With DFT-LDA, we obtain for a Sn-for-Al substitution in ScGa2AlO6 (R3, rhombohedral) (1/4 substitution) (remark: doubtful: it includes the strain energy of another functional's geometry) a ΔE_sub of 6.06 eV.

With DFT (PBE), we obtain for the (110) surface of stishovite (SiO2) (P42/mnm) (9.0 Å film) a VBM depth below vacuum of 7.73 eV. Experiment gives SiO2 (amorphous) an ionisation energy of 9.4 eV.

Calculations on a neutral Cd monovacancy in spinel CdCr2Se4 (Fd-3m, cubic) (28 atoms/cell) with r2SCAN meta-GGA (remark: doubtful: the moment doesn't fit the electron count, so bands are partly filled on this k-mesh) yield a total magnetic moment per cell of 22.11 μ_B and a maximum spin magnetic moment on a single atom of 3.177 μ_B.

With PET-MAD-S 1.6 (machine-learned potential), we obtain for the Al2O3(11-20) surface (R3m, rhombohedral) (film thickness 6.0 Å) a surface formation energy of 1.28 J/m^2. Measurements on Al2O3 (phase not stated) find a mean surface energy of 0.905 J/m² (polycrystal).